Computed values

* monoclinic CsVCl6 (space group C2/m, monoclinic): DFT-r2SCAN (remark: doubtful) average electron effective mass 2.54 m₀
* hexagonal ScAgO2 (space group P63/mmc, hexagonal), +1% biaxial strain parallel to (0001), zero out-of-plane strain: DFT-PBEsol average electron effective mass 0.59 m₀
* monoclinic BaSrAu2Si4P6 (space group Pm, monoclinic): HISS average electron effective mass 0.59 m₀
* orthorhombic Cs2AgSb (space group Cmcm, orthorhombic): GAM average electron effective mass 0.20 m₀
* rhombohedral CsLuSTe (space group R3m, rhombohedral): WC average electron effective mass 0.41 m₀
* Mg4Te7O (space group R3): DFT-PBEsol average electron effective mass 0.48 m₀
* orthorhombic Pb2Mg2S3Se (space group Pmm2, orthorhombic): AM05 average electron effective mass 0.47 m₀
* hexagonal Tl3CO3F (space group P63/m, hexagonal): DFT (LDA) average electron effective mass 0.70 m₀
* cubic Tl2SiCl6 (space group Fm-3m, cubic): WC average electron effective mass 0.49 m₀
* tetragonal Mg2SeTe (space group P4/mmm, tetragonal): DFT-PBEsol average electron effective mass 0.24 m₀
* trigonal LuAlWO6 (space group P312, trigonal): LAK average electron effective mass 1.24 m₀
* Rb4HgSb2 (space group R-3m): DFT-PBEsol average electron effective mass 0.24 m₀
* tetragonal Pb2In2O5 (space group P4/mmm, tetragonal): SCAN+rVV10 average electron effective mass 0.33 m₀
* orthorhombic Ca3MgC8 (space group Immm, orthorhombic): DFT-PBEsol average electron effective mass 0.47 m₀
* hexagonal AuAlS2 (space group P63/mmc, hexagonal): DFT-r2SCAN average electron effective mass 0.31 m₀
* tetragonal Ca3AsIBr2 (space group P4/mmm, tetragonal): DFT-r2SCAN average electron effective mass 0.37 m₀